DFT results

r2SCAN+rVV10 run on O at the Mo(110)/bilayer graphene coincidence interface, one solute atom in 1.12 nm², cells matched 16:22 at the surfaces, in-plane twist 6.2°, graphene strains -0.1% and -2.6% (remark: the same calculation in r2SCAN missed its lab check; an idealized interface, with no sites tried inside the graphene) finished: Rice-Wang change in the work of separation per solute atom (negative if embrittling) (solute on the Mo fracture surface) = -1.02 eV, change in the work of separation per area (solute on the Mo fracture surface) = -0.15 J/m²
r2SCAN meta-GGA run on Co_Si substitutional defect at the (011) twin boundary in MnP-type NiSi, areal solute density 1/0.66 nm⁻² (remark: not checked against measurements) finished: Rice-Wang change in the work of separation per solute atom (negative if embrittling) (solute at its most stable site on either fracture surface) = -0.13 eV, change in the work of separation per area (solute at its most stable site on either fracture surface) = -0.03 J/m², free-surface segregation energy from a substitutional site in bulk NiSi (negative if bound) (solute at its most stable site on either fracture surface) = 0.00 eV
GGA-PBEsol run on Cu substituting for Al at the Σ7 (321)[-111] symmetric tilt grain boundary in CsCl-type RuAl, one solute atom per 1.00 nm² (remark: not checked against measurements) finished: Rice-Wang change in the work of separation per solute atom (negative if embrittling) (solute at its most stable site on either fracture surface) = -0.05 eV
GGA-PBEsol run on Mn at the coincidence-site-lattice interface Ir(111)/bcc Ta(110), solute coverage 1 atom per 0.77 nm², 6:5 coincidence cell, 19.5° rotation, Ta strained 0.8% and -1.3% (remark: the same calculation in r2SCAN missed its lab check; an idealized interface, with no sites tried inside the Ta; the conductor would break within itself first) finished: Rice-Wang change in the work of separation per solute atom (negative if embrittling) (solute on the Ta fracture surface) = 1.42 eV
r2SCAN meta-GGA run on Nb segregant at the O-terminated Rh(111)/SiO2(0001) coincidence interface (SiO2 as α-quartz), interfacial solute density of one atom per 0.81 nm², 13:4 surface cells in coincidence at 13.9°, SiO2 side strained by -1.5% and -1.5% (remark: this method missed its lab check; an idealized interface, with no sites tried inside the SiO2; may depend strongly on the coverage; the host has moments that may be an artifact; the fracture surfaces are metastable; the bare oxygen-rich face may have a lower form) finished: Rice-Wang change in the work of separation per solute atom (negative if embrittling) (solute on the Rh fracture surface) = 2.24 eV, change in the work of separation per area (solute on the Rh fracture surface) = 0.44 J/m²
r2SCAN meta-GGA run on Sb at the Mo/TiN coincidence phase boundary, (110) plane of Mo against the Ti-terminated (111) plane of TiN, interfacial solute density of one atom per 0.98 nm², 14:13 surface cells in coincidence at 0.8°, TiN side strained by 0.2% and -2.7% (remark: this method missed its lab check; an idealized interface, with no sites tried inside the TiN) finished: Rice-Wang change in the work of separation per solute atom (negative if embrittling) (solute on the TiN fracture surface) = -1.75 eV, change in the work of separation per area (solute on the TiN fracture surface) = -0.29 J/m²
GGA-PBEsol run on Ru at the coincidence interface of Mo(110) with Ru(0001), solute coverage 1 atom per 1.05 nm², 15:16 coincidence cell, 24.7° rotation, Ru strained 3% and 0.9% (remark: the same calculation in r2SCAN missed its lab check; an idealized interface, with no sites tried inside the Ru) finished: Rice-Wang change in the work of separation per solute atom (negative if embrittling) (solute on the Mo fracture surface) = -0.14 eV
r2SCAN meta-GGA run on Cu substituting for Si at the coincidence interface of tetragonal MoSi2(110) with O-terminated α-quartz SiO2(0001), interfacial solute density of one atom per 1.59 nm², 9:7 surface cells in coincidence at 19°, SiO2 side strained by 4.4% and 4% (remark: this method missed its lab check; an idealized interface, with no sites tried inside the SiO2; the partner has distorted; the fracture surfaces are metastable; the conductor would break within itself first; the bare oxygen-rich face may have a lower form) finished: Rice-Wang change in the work of separation per solute atom (negative if embrittling) (solute on the MoSi2 fracture surface) = -1.07 eV, change in the work of separation per area (solute on the MoSi2 fracture surface) = -0.11 J/m²
r2SCAN meta-GGA run on Se-segregated Cu(111)/Ru(0001) coincidence interface, solute coverage 1 atom per 0.72 nm², 13:12 coincidence cell, 16.1° rotation, Ru strained -2.7% and -2.7% (remark: this method missed its lab check; an idealized interface, with no sites tried inside the Ru; the conductor would break within itself first) finished: Rice-Wang change in the work of separation per solute atom (negative if embrittling) (solute on the Ru fracture surface) = -2.88 eV, change in the work of separation per area (solute on the Ru fracture surface) = -0.64 J/m²
GGA-PBEsol run on Ti at the coincidence interface of Rh(111) with bcc Ta(110), one solute atom per 0.75 nm², matched at 6:5 surface cells, rotated by 19.5°, Ta strained by -0.4% and -2.4% (remark: the same calculation in r2SCAN missed its lab check; an idealized interface, with no sites tried inside the Ta; the conductor would break within itself first) finished: Rice-Wang change in the work of separation per solute atom (negative if embrittling) (solute on the Rh fracture surface) = -0.41 eV
r2SCAN meta-GGA run on Cu substituting Co at the coincidence heterointerface of B20-structure CoSi(001) with O-terminated α-quartz SiO2(0001), interfacial solute density of one atom per 1.54 nm², 8:7 surface cells in coincidence at 0°, SiO2 side strained by 2.9% and 1.8% (remark: this method missed its lab check; an idealized interface, with no sites tried inside the SiO2; the partner has distorted; r2SCAN probably overstates its magnetism; the host has moments that may be an artifact; the interface was relaxed in a higher electronic state; the fracture surfaces are metastable; the conductor would break within itself first; the bare oxygen-rich face may have a lower form) finished: Rice-Wang change in the work of separation per solute atom (negative if embrittling) (solute on the CoSi fracture surface) = -0.16 eV, change in the work of separation per area (solute on the CoSi fracture surface) = -0.02 J/m²
RPBE run on Ru-for-Sc substitution at the coincidence-type interphase boundary between (111)-oriented Al3Sc and (0001)-oriented Ti, solute coverage 1 atom per 0.87 nm², 1:4 coincidence cell, 0° rotation, Ti strained -1.6% and -1.6% (remark: the same calculation in r2SCAN missed its lab check; an idealized interface, with no sites tried inside the Ti; the conductor would break within itself first) finished: Rice-Wang change in the work of separation per solute atom (negative if embrittling) (solute on the Al3Sc fracture surface) = 0.38 eV